Simulation summary

We ran r2SCAN+rVV10 on 50% Zr-substituted monoclinic HfO2, P21/c, with dopant layers occupying successive neighbouring cation planes perpendicular to c of the polar phase (relaxed lattice, Hf16Zr16O64 simulation cell) and found that its effective coordination number of zirconium is 6.7, its mean bond length at Zr sites is 2.140 Å, its effective coordination number of hafnium is 6.7, its mean bond length at Hf sites is 2.128 Å, its effective coordination number of oxygen is 3.4 and its mean bond length at O sites is 2.135 Å. When an O atom (bonded to 2 In and 2 Zn; 2.96 Å from the defect) at an O vacancy (charge 0; the missing O was bonded to 1 In and 3 Zn; nearest metals In at 1.5 Å, Zn at 1.8 Å, Zn at 1.9 Å, Zn at 2.6 Å and Zn at 3.0 Å) in amorphous multicomponent oxide with In, Ga and Zn cations in a mole ratio of 5:1:6 is calculated with LAK on r2SCAN geometries (remark: such values missed their lab check; a learned potential made the glass), the ¹⁷O NMR quadrupolar coupling parameter C_Q is -2.75 MHz. We ran r2SCAN+rVV10 on an α-In2Se3-type Ga2Se3 monolayer (at -4% biaxial strain, uniform polarization reversal at fixed lattice, starting with the fourfold metal below and sixfold above, s is the path length over all atoms) (remark: not checked against measurements) and found that its height of the middle anion above the metals' mean at s = 2.01 Å is 0.04 Å and its height of the middle anion above the metals' mean at s = 2.23 Å is 0.00 Å. When gold as a solute on the (111) face of cubic Ni (Fm-3m) (Au adatom in a terrace hcp hollow of the unreconstructed stepped (332) surface, 11.3 Å terraces separated by close-packed B steps with triangular microfacets, one adatom per 7.3 Å of step) is calculated with DFT-PBEsol (remark: not checked against measurements; on a coarse k-mesh), the relative energy (lowest-energy terrace adatom site set to zero) is 0.03 eV. We ran DFT-r2SCAN on an In atom (with a share of the trapped electrons; neighbours O at 2.12, 2.14, 2.39 and 2.43 Å; nearest metal Ga at 2.64 Å; 1.92 Å from the defect) at an O vacancy (charge 0; the missing O was bonded to 1 In, 1 Ga and 2 Zn; nearest metals Ga at 1.5 Å, In at 1.9 Å, Zn at 2.4 Å, Zn at 2.5 Å and Zn at 3.6 Å) in low-density amorphous InGaZnO4 (5.24 g/cm³) (remark: not checked against measurements; a learned potential made the glass; with the core hole its sign may differ) and found that its In 1s XPS binding energy shift (initial-state approximation) referenced to the mean of all In sites in the defect-free film is 0.49 eV and its initial-state ΔBE(In 1s) vs. the same atom without the defect is 0.18 eV. When m-ZrO2 (space group P21/c) with substitutional Gd at 12.5% and Ge at 6.25% of cation sites plus charge-compensating vacancies at 3.12% of O sites (zero external stress, random alloy modelled by one Zr26Gd4Ge2O62 SQS) is calculated with r2SCAN+rVV10, the tr(ε^S)/3 (static, relative) is 19.3, the minimum principal static dielectric constant (clamped, constant strain) is 16.8, the intermediate principal static dielectric constant at constant strain is 19.6 and the maximum principal static dielectric constant, strain-clamped is 21.4. When the 4H polytype of SiC (P6₃mc) in which nitrogen occupies 1.56% of the carbon sites (7.6×10²⁰ dopants per cm³) (periodically repeated neutral dopants, k site coordinated by 4 Si, r2SCAN lattice constants of the pristine host, site symmetry 3m, no SOC) is calculated with LAK on r2SCAN geometries (remark: the same calculation in HSE06 missed its lab check; another form is close in energy, and other methods may prefer it; the Fermi level is uncertain), the EF relative to the VB edge is 3.225 eV. We ran DD-PBE0 on HSE06 geometries on a Cr substitutional on Si in low quartz (SiO2) (charge -1, spin 3/2, about C2 symmetry, nucleus: Si with 4 O at 1.58 to 1.63 Å, 3.16 Å from the atom with the most spin, mean of 2 alike) and found that its net spin within the atom's Voronoi cell is 0.006 electrons. When Hf in place of one Co atom 4.3 Å below the Co/Si-terminated CoSi(100) surface is calculated with rev-vdW-DF2, the height of Hf relative to the top atomic plane of the clean surface is -4.25 Å, the Hf off-centering distance is 0.09 Å, the shortest d(Hf–Si) is 2.54 Å, the shortest d(Hf–Co) is 2.58 Å, the Bader charge on Hf is 1.26 e and the Δr_max (host atoms) is 0.36 Å. We ran DD-RSH-CAM on N at an interstitial site in fluorite CeO2 (remark: a lower state may be missing; r2SCAN misplaces the host's 4f levels; this method missed its lab check) and found that its E(3+/2+) - E_VBM is 1.68 eV, its E_CBM - E(3+/2+) is 3.45 eV, its E(2+/+) - E_VBM is 2.42 eV, its E_CBM - E(2+/+) is 2.72 eV, its E(+/−) - E_VBM is 2.92 eV and its E_CBM - E(+/−) is 2.22 eV. When *TaBr5 + *AlH3 → *AlH3Br + *TaBr4 on Al-terminated Al3Ta(110) is calculated with harmonic transition-state theory on optB88-vdW//rev-vdW-DF2 (remark: the same calculation in rev-vdW-DF2 missed its lab check on barriers), the log10 of the forward rate constant in site⁻¹ s⁻¹ at 200 °C and unit coverages is 3.6, the log10 of the forward rate constant in site⁻¹ s⁻¹ at 300 °C and unit coverages is 5.2, the log10 of the forward rate constant in site⁻¹ s⁻¹ at 400 °C and unit coverages is 6.4 and the log10(k_rev/s⁻¹) at 300 °C, per site at unit coverages is -4.1. When As substitutional at the Te site of freestanding single-layer 2H-MoTe2 is calculated with rev-vdW-DF2 (remark: such values missed their lab check), the E(+/0) - E_VBM is -0.28 eV, the E_CBM - E(+/0) is 1.39 eV, the vacuum-aligned ε(+1/0) is -5.36 eV, the E(0/−) - E_VBM is 0.33 eV, the E_CBM - E(0/−) is 0.78 eV and the vacuum-aligned ε(0/-1) is -4.75 eV.